DFT results

With r2SCAN+rVV10 + transition-state theory with a kT/h prefactor, we obtain for an O3≡Si• dangling bond near the SiO2/Si0.75Ge0.25(001) interface, with the Si0.75Ge0.25 pseudomorphically strained to Si (3.6 Å into the amorphous SiO2 from interface 2, total charge 0, reaction: Si• + H2 → Si-H + H) (remark: one path at one site in one model; the same calculation in HSE06 missed its lab check) a log10 kf (kf in s⁻¹, ZPE-corrected) at 125 °C of 8.3 and a log10 kf (kf in s⁻¹, ZPE-corrected) at 400 °C of 10.4.
With r2SCAN + transition-state theory with a kT/h prefactor, we obtain for a regular Si-Si bond near the interface of nitrided SiO2 on Si(001) (1.2 Å into the Si from interface 1, total charge 0, reaction: Si-Si + H2S → Si-SH + H-Si) (remark: one path at one site in one model; not checked against measurements) a log10 kf (kf in s⁻¹, ZPE-corrected) at 125 °C of -9.5, a log10 kf (kf in s⁻¹, ZPE-corrected) at 400 °C of -0.1, a log10(k_rev/s⁻¹) with zero-point energy correction at 125 °C of 1.7 and a log10(k_rev/s⁻¹) with zero-point energy correction at 400 °C of 6.5.
With r2SCAN+rVV10 + transition-state theory with a kT/h prefactor, we obtain for normal Hf-O bond near the interface of a-HfO2 on a-In2O3 (1.5 Å into the amorphous HfO2 from interface 2, total charge 0, reaction: Hf-O + H2O → Hf-OH + H-O) (remark: one path at one site in one model; the bonds that change differ from those named; not checked against measurements) a log10 kf (kf in s⁻¹, ZPE-corrected) at 125 °C of 3.5, a log10 kf (kf in s⁻¹, ZPE-corrected) at 400 °C of 7.5, a log10(k_rev/s⁻¹) with zero-point energy correction at 125 °C of 8.5 and a log10(k_rev/s⁻¹) with zero-point energy correction at 400 °C of 10.6.
With HISS + transition-state theory with a kT/h prefactor, we obtain for a C dangling bond (backed by three Si) near the interface of SiO2 on the polar faces of 4H-SiC (0.8 Å into the 4H-SiC from interface 2, the C face, (000-1), of 4H-SiC against SiO2, total charge 0, reaction: C-H + H′2 → C-H′ + HH′) (remark: one path at one site in one model; the same calculation in HSE06 missed its lab check) a log10 kf (kf in s⁻¹, ZPE-corrected) at 125 °C of -33.1, a log10 kf (kf in s⁻¹, ZPE-corrected) at 400 °C of -14.1, a log10(k_rev/s⁻¹) with zero-point energy correction at 125 °C of -32.8 and a log10(k_rev/s⁻¹) with zero-point energy correction at 400 °C of -13.9.
With HISS + transition-state theory with a kT/h prefactor, we obtain for an O vacancy near the interface of amorphous Al2O3 on amorphous InGaZnO4 (2.4 Å into the amorphous InGaZnO4 from interface 1, total charge +1, reaction: H in the O vacancy → the vacancy + H on a nearby anion) (remark: one path at one site in one model; the reactants have a lower arrangement; not checked against measurements) a log10 kf (kf in s⁻¹, ZPE-corrected) at 125 °C of -5.5 and a log10 kf (kf in s⁻¹, ZPE-corrected) at 400 °C of 2.3.
With r2SCAN + transition-state theory with a kT/h prefactor, we obtain for an O vacancy near the interface of Al2O3 on cation-terminated In0.5Ga0.5As(001) (0.1 Å into the In0.5Ga0.5As from interface 1, the upper cation-terminated (001) face of In0.5Ga0.5As against Al2O3, total charge +1, reaction: H in the O vacancy → the vacancy + H on a nearby anion) (remark: one path at one site in one model; not checked against measurements) a log10 kf (kf in s⁻¹, ZPE-corrected) at 125 °C of -4.6, a log10 kf (kf in s⁻¹, ZPE-corrected) at 400 °C of 2.8, a log10(k_rev/s⁻¹) with zero-point energy correction at 125 °C of -3.8 and a log10(k_rev/s⁻¹) with zero-point energy correction at 400 °C of 3.3.
With r2SCAN + transition-state theory with a kT/h prefactor, we obtain for a regular In-O bond near the interface of amorphous Al2O3 on amorphous In3GaZn2O8 (1.7 Å into the amorphous In3GaZn2O8 from interface 1, total charge 0, reaction: In-O + H2 → In-H + H-O) (remark: one path at one site in one model; may include a change elsewhere in the stack; not checked against measurements) a log10 kf (kf in s⁻¹, ZPE-corrected) at 125 °C of 6.9 and a log10 kf (kf in s⁻¹, ZPE-corrected) at 400 °C of 9.6.
Calculations on a Si dangling bond (backed by two Ge and one Si) near the interface of HfO2/SiO2 on Si0.75Ge0.25(001) strained to Si (0.6 Å into the Si0.75Ge0.25 from interface 4, the lower (001) face of Si0.75Ge0.25 against SiO2, total charge 0, reaction: Si-H + H′2 → Si-H′ + HH′) with HSE06 + transition-state theory with a kT/h prefactor (remark: one path at one site in one model; more than one step, with one saddle converged; this method missed its lab check) yield a log10 kf (kf in s⁻¹, ZPE-corrected) at 125 °C of -21.2, a log10 kf (kf in s⁻¹, ZPE-corrected) at 400 °C of -7.1, a log10(k_rev/s⁻¹) with zero-point energy correction at 125 °C of -21.2 and a log10(k_rev/s⁻¹) with zero-point energy correction at 400 °C of -7.1.
With HSE06 + transition-state theory with a kT/h prefactor, we obtain for V_O near the interfaces of a HfO2/SiO2 bilayer on Si(001) (0.3 Å into the Si from interface 1, the upper (001) face of Si against SiO2, total charge 0, reaction: Si-Si + HF → Si-F + H-Si) (remark: one path at one site in one model; more than one step, with one saddle converged; not checked against measurements) a log10 kf (kf in s⁻¹, ZPE-corrected) at 125 °C of -2.0, a log10 kf (kf in s⁻¹, ZPE-corrected) at 400 °C of 4.3, a log10(k_rev/s⁻¹) with zero-point energy correction at 125 °C of -8.1 and a log10(k_rev/s⁻¹) with zero-point energy correction at 400 °C of 0.7.
With RPBE + transition-state theory with a kT/h prefactor, we obtain for an As dangling bond (back-bonded to two Ga) near the Al2O3/As-terminated GaAs(001) interface (0.7 Å into the GaAs from interface 1, the upper As-terminated (001) face of GaAs against Al2O3, total charge 0, reaction: among the atoms of As• + H2O, a step that breaks O-H and forms As-H and Al-O) (remark: one path at one site in one model; a more direct path may be much lower; the reactants have a lower arrangement; not checked against measurements) a log10 kf (kf in s⁻¹, ZPE-corrected) at 125 °C of 10.2 and a log10 kf (kf in s⁻¹, ZPE-corrected) at 400 °C of 11.6.
With HISS + transition-state theory with a kT/h prefactor, we obtain for an O3≡Si• dangling bond near the SiO2/Si0.5Ge0.5(001) interface, with the Si0.5Ge0.5 pseudomorphically strained to Si (3.6 Å into the amorphous SiO2 from interface 2, total charge 0, reaction: Si• + HCl → Si-Cl + H) (remark: one path at one site in one model; an end point may not be fully relaxed; not checked against measurements) a log10 kf (kf in s⁻¹, ZPE-corrected) at 125 °C of 7.6, a log10 kf (kf in s⁻¹, ZPE-corrected) at 400 °C of 10.0, a log10(k_rev/s⁻¹) with zero-point energy correction at 125 °C of -0.4 and a log10(k_rev/s⁻¹) with zero-point energy correction at 400 °C of 5.2.
Calculations on a Ga dangling bond (backed by three N) near the interface of SiO2 on the polar faces of GaN (0.7 Å into the GaN from interface 1, the Ga face, (0001), of GaN against SiO2, total charge 0, reaction: Ga• + H2 → Ga-H + H) with HISS + transition-state theory with a kT/h prefactor (remark: one path at one site in one model; the released atom ends up bonded, not free; an end point may not be fully relaxed; not checked against measurements) yield a log10 kf (kf in s⁻¹, ZPE-corrected) at 125 °C of 2.7, a log10 kf (kf in s⁻¹, ZPE-corrected) at 400 °C of 7.1, a log10(k_rev/s⁻¹) with zero-point energy correction at 125 °C of 8.5 and a log10(k_rev/s⁻¹) with zero-point energy correction at 400 °C of 10.6.
Calculations on an N DB with two Si back bonds and one Ga back bond near the Si3N4/GaN interfaces on the polar faces (1.5 Å into the amorphous Si3N4 from interface 1, the Ga face, (0001), of GaN against Si3N4, total charge 0, reaction: N-H + H′2 → N-H′ + HH′) with RPBE + transition-state theory with a kT/h prefactor (remark: one path at one site in one model; not checked against measurements) yield a log10 kf (kf in s⁻¹, ZPE-corrected) at 125 °C of -3.6, a log10 kf (kf in s⁻¹, ZPE-corrected) at 400 °C of 3.4, a log10(k_rev/s⁻¹) with zero-point energy correction at 125 °C of -3.6 and a log10(k_rev/s⁻¹) with zero-point energy correction at 400 °C of 3.4.
With HISS + transition-state theory with a kT/h prefactor, we obtain for oxygen vacancy (V_O) close to the interface between amorphous SiO2 and amorphous InGaZnO4 (6.4 Å into the amorphous InGaZnO4 from interface 1, total charge +1, reaction: H in the O vacancy → the vacancy + H on a nearby anion) (remark: one path at one site in one model; not checked against measurements) a log10 kf (kf in s⁻¹, ZPE-corrected) at 125 °C of -3.1, a log10 kf (kf in s⁻¹, ZPE-corrected) at 400 °C of 3.7, a log10(k_rev/s⁻¹) with zero-point energy correction at 125 °C of 1.2 and a log10(k_rev/s⁻¹) with zero-point energy correction at 400 °C of 6.2.
Calculations on an Si2=N• dangling bond near the Si3N4/Si(001) interface (1.6 Å into the amorphous Si3N4 from interface 1, total charge 0, reaction: N-H + H′2 → N-H′ + HH′) with RPBE + transition-state theory with a kT/h prefactor (remark: one path at one site in one model; more than one step, with one saddle converged; not checked against measurements) yield a log10 kf (kf in s⁻¹, ZPE-corrected) at 125 °C of -12.9, a log10 kf (kf in s⁻¹, ZPE-corrected) at 400 °C of -2.1, a log10(k_rev/s⁻¹) with zero-point energy correction at 125 °C of -12.9 and a log10(k_rev/s⁻¹) with zero-point energy correction at 400 °C of -2.1.
Calculations on an O vacancy near the interface of amorphous HfO2 on amorphous InGaZn4O7 (6.6 Å into the amorphous InGaZn4O7 from interface 2, total charge +1, reaction: H in the O vacancy → the vacancy + H on a nearby anion) with HISS + transition-state theory with a kT/h prefactor (remark: one path at one site in one model; an end point may not be fully relaxed; the path dips below its start; not checked against measurements) yield a log10 kf (kf in s⁻¹, ZPE-corrected) at 125 °C of -4.0 and a log10 kf (kf in s⁻¹, ZPE-corrected) at 400 °C of 3.2.
With HSE06 + transition-state theory with a kT/h prefactor, we obtain for normal Ga-O bond near the interface of a-HfO2 on a-InGa3Zn2O8 (2.2 Å into the amorphous InGa3Zn2O8 from interface 1, total charge 0, reaction: Ga-O + NH3 → Ga-NH2 + H-O) (remark: one path at one site in one model; an end point may not be fully relaxed; more than one step, with one saddle converged; not checked against measurements) a log10 kf (kf in s⁻¹, ZPE-corrected) at 125 °C of -0.9 and a log10 kf (kf in s⁻¹, ZPE-corrected) at 400 °C of 5.0.
With RPBE + transition-state theory with a kT/h prefactor, we obtain for a near-interface O vacancy in a-SiO2/β-Ga2O3(-201) (1.0 Å into the β-Ga2O3 from interface 1, total charge 0, reaction: the O vacancy + H2 → 2 H on its cations) (remark: one path at one site in one model; not checked against measurements) a log10 kf (kf in s⁻¹, ZPE-corrected) at 125 °C of -9.6, a log10 kf (kf in s⁻¹, ZPE-corrected) at 400 °C of -0.2, a log10(k_rev/s⁻¹) with zero-point energy correction at 125 °C of -5.2 and a log10(k_rev/s⁻¹) with zero-point energy correction at 400 °C of 2.4.
Calculations on oxygen vacancy (V_O) close to the interface between amorphous Al2O3 and amorphous InGa3Zn2O8 (1.2 Å into the amorphous Al2O3 from interface 1, total charge +1, reaction: H in the O vacancy → the vacancy + H on a nearby anion) with HSE06 + transition-state theory with a kT/h prefactor (remark: one path at one site in one model; not checked against measurements) yield a log10 kf (kf in s⁻¹, ZPE-corrected) at 125 °C of -3.1, a log10 kf (kf in s⁻¹, ZPE-corrected) at 400 °C of 3.7, a log10(k_rev/s⁻¹) with zero-point energy correction at 125 °C of 0.4 and a log10(k_rev/s⁻¹) with zero-point energy correction at 400 °C of 5.8.
With r2SCAN + transition-state theory with a kT/h prefactor, we obtain for an O vacancy near the interface of amorphous Al2O3 on ZnO(11-20) (0.5 Å into the ZnO from interface 1, total charge +1, reaction: H in the O vacancy → the vacancy + H on a nearby anion) (remark: one path at one site in one model; not checked against measurements) a log10 kf (kf in s⁻¹, ZPE-corrected) at 125 °C of -8.1, a log10 kf (kf in s⁻¹, ZPE-corrected) at 400 °C of 0.7, a log10(k_rev/s⁻¹) with zero-point energy correction at 125 °C of 7.0 and a log10(k_rev/s⁻¹) with zero-point energy correction at 400 °C of 9.7.
Calculations on defect-free O site near the all-amorphous interface of Al2O3 on InGaZn4O7 (3.8 Å into the amorphous InGaZn4O7 from interface 2, total charge +1, reaction: among the atoms of O-H, a step that breaks Zn-O, Zn-O and O-H and forms Zn-O and O-H) with HISS + transition-state theory with a kT/h prefactor (remark: one path at one site in one model; a more direct path may be much lower; not checked against measurements) yield a log10 kf (kf in s⁻¹, ZPE-corrected) at 125 °C of 0.0, a log10 kf (kf in s⁻¹, ZPE-corrected) at 400 °C of 5.5, a log10(k_rev/s⁻¹) with zero-point energy correction at 125 °C of 4.7 and a log10(k_rev/s⁻¹) with zero-point energy correction at 400 °C of 8.3.
Calculations on a silicon dangling bond back-bonded to three silicon atoms near the interface of Si2N2O with Si(001) (1.0 Å into the Si from interface 2, total charge 0, reaction: Si• + HF → Si-F + H) with RPBE + transition-state theory with a kT/h prefactor (remark: one path at one site in one model; a route with other bond changes is lower; the released atom ends up bonded, not free; not checked against measurements) yield a log10 kf (kf in s⁻¹, ZPE-corrected) at 125 °C of 3.6, a log10 kf (kf in s⁻¹, ZPE-corrected) at 400 °C of 7.7, a log10(k_rev/s⁻¹) with zero-point energy correction at 125 °C of -2.4 and a log10(k_rev/s⁻¹) with zero-point energy correction at 400 °C of 4.1.
Calculations on a dangling orbital on nitrogen back-bonded to one Al and two Ga atoms close to where Al2O3 meets the Al0.25Ga0.75N(0001) surface (1.1 Å into the Al0.25Ga0.75N from interface 2, the N face, (000-1), of Al0.25Ga0.75N against Al2O3, total charge 0, reaction: N-H + H′2 → N-H′ + HH′) with HSE06 + transition-state theory with a kT/h prefactor (remark: one path at one site in one model; not checked against measurements) yield a log10 kf (kf in s⁻¹, ZPE-corrected) at 125 °C of -19.4, a log10 kf (kf in s⁻¹, ZPE-corrected) at 400 °C of -5.9, a log10(k_rev/s⁻¹) with zero-point energy correction at 125 °C of -19.4 and a log10(k_rev/s⁻¹) with zero-point energy correction at 400 °C of -6.0.
With r2SCAN + transition-state theory with a kT/h prefactor, we obtain for an O vacancy near the interface of monoclinic HfO2(001) on amorphous SiO2 (0.7 Å into the monoclinic HfO2 from interface 1, total charge +2, reaction: H in the O vacancy + H on a nearby anion → the vacancy + H2) (remark: one path at one site in one model; not checked against measurements) a log10 kf (kf in s⁻¹, ZPE-corrected) at 125 °C of 2.9, a log10 kf (kf in s⁻¹, ZPE-corrected) at 400 °C of 7.2, a log10(k_rev/s⁻¹) with zero-point energy correction at 125 °C of 9.0 and a log10(k_rev/s⁻¹) with zero-point energy correction at 400 °C of 10.9.
Calculations on an N DB with two Si back bonds and one Ga back bond near the Si3N4/Al0.25Ga0.75N interfaces on the polar faces (1.1 Å into the amorphous Si3N4 from interface 1, the metal face, (0001), of Al0.25Ga0.75N against Si3N4, total charge 0, reaction: N• + H2 → N-H + H) with HSE06 + transition-state theory with a kT/h prefactor (remark: one path at one site in one model; the released atom ends up bonded, not free; not checked against measurements) yield a log10 kf (kf in s⁻¹, ZPE-corrected) at 125 °C of 11.0, a log10 kf (kf in s⁻¹, ZPE-corrected) at 400 °C of 12.0, a log10(k_rev/s⁻¹) with zero-point energy correction at 125 °C of -12.5 and a log10(k_rev/s⁻¹) with zero-point energy correction at 400 °C of -1.9.
With HISS + transition-state theory with a kT/h prefactor, we obtain for missing O atom near the interface of a GeO2 film on Ge(001) (0.6 Å into the amorphous GeO2 from interface 1, total charge 0, reaction: Ge-Ge + H2 → Ge-H + H-Ge) (remark: one path at one site in one model; the bonds that change differ from those named; may include a change elsewhere in the stack; not checked against measurements) a log10 kf (kf in s⁻¹, ZPE-corrected) at 125 °C of -3.1, a log10 kf (kf in s⁻¹, ZPE-corrected) at 400 °C of 3.7, a log10(k_rev/s⁻¹) with zero-point energy correction at 125 °C of -14.3 and a log10(k_rev/s⁻¹) with zero-point energy correction at 400 °C of -3.0.
Calculations on a Ga dangling bond (backed by three As) near the interface of HfO2 on GaAs(110) (1.0 Å into the GaAs from interface 1, the upper (110) face of GaAs against HfO2, total charge 0, reaction: Ga• + H2 → Ga-H + H) with HSE06 + transition-state theory with a kT/h prefactor (remark: one path at one site in one model; the H2 is bound to the site; the released atom ends up bonded, not free; an end point may not be fully relaxed; not checked against measurements) yield a log10 kf (kf in s⁻¹, ZPE-corrected) at 125 °C of 5.0 and a log10 kf (kf in s⁻¹, ZPE-corrected) at 400 °C of 8.4.
With RPBE + transition-state theory with a kT/h prefactor, we obtain for oxygen vacancy (V_O) close to the interface between amorphous HfO2 and amorphous Al2O3 (5.0 Å into the amorphous Al2O3 from interface 1, total charge 0, reaction: the O vacancy + H2 → 2 H on its cations) (remark: one path at one site in one model; may include a change elsewhere in the stack; not checked against measurements) a log10 kf (kf in s⁻¹, ZPE-corrected) at 125 °C of 3.9, a log10 kf (kf in s⁻¹, ZPE-corrected) at 400 °C of 7.8, a log10(k_rev/s⁻¹) with zero-point energy correction at 125 °C of -32.8 and a log10(k_rev/s⁻¹) with zero-point energy correction at 400 °C of -13.9.
Calculations on O-vacancy defect near the interface between Al2O3 and GaN(0001) (4.8 Å into the amorphous Al2O3 from interface 1, the Ga face, (0001), of GaN against Al2O3, total charge 0, reaction: the O vacancy + H2 → 2 H on its cations) with HISS + transition-state theory with a kT/h prefactor (remark: one path at one site in one model; not checked against measurements) yield a log10 kf (kf in s⁻¹, ZPE-corrected) at 125 °C of -0.3, a log10 kf (kf in s⁻¹, ZPE-corrected) at 400 °C of 5.3, a log10(k_rev/s⁻¹) with zero-point energy correction at 125 °C of -16.4 and a log10(k_rev/s⁻¹) with zero-point energy correction at 400 °C of -4.2.
With RPBE + transition-state theory with a kT/h prefactor, we obtain for normal Zn-O bond near the interface of a-HfO2 on a-In3GaZn2O8 (0.9 Å into the amorphous HfO2 from interface 1, total charge 0, reaction: Zn-O + H2 → Zn-H + H-O) (remark: one path at one site in one model; the bonds that change differ from those named; not checked against measurements) a log10 kf (kf in s⁻¹, ZPE-corrected) at 125 °C of 0.8, a log10 kf (kf in s⁻¹, ZPE-corrected) at 400 °C of 6.0, a log10(k_rev/s⁻¹) with zero-point energy correction at 125 °C of 6.0 and a log10(k_rev/s⁻¹) with zero-point energy correction at 400 °C of 9.0.
Calculations on N_2O≡Si dangling bond near the Si(001)/Si4O5N2 interface (4.1 Å into the amorphous Si4O5N2 from interface 1, total charge 0, reaction: Si-Cl + H2O → Si-OH + HCl) with r2SCAN + transition-state theory with a kT/h prefactor (remark: one path at one site in one model; an end point may not be fully relaxed; the path dips below its start; not checked against measurements) yield a log10 kf (kf in s⁻¹, ZPE-corrected) at 125 °C of 4.3 and a log10 kf (kf in s⁻¹, ZPE-corrected) at 400 °C of 8.1.
With HISS + transition-state theory with a kT/h prefactor, we obtain for an unsaturated bond on a Ga atom bonded to three N atoms, close to the interface of SiO2 on the polar faces of Al0.25Ga0.75N (0.6 Å into the Al0.25Ga0.75N from interface 1, the metal face, (0001), of Al0.25Ga0.75N against SiO2, total charge 0, reaction: among the atoms of Ga• + HF, a step that breaks O-H and forms O-H) (remark: one path at one site in one model; a more direct path may be much lower; the reactants have a lower arrangement; not checked against measurements) a log10 kf (kf in s⁻¹, ZPE-corrected) at 125 °C of -1.8 and a log10 kf (kf in s⁻¹, ZPE-corrected) at 400 °C of 4.5.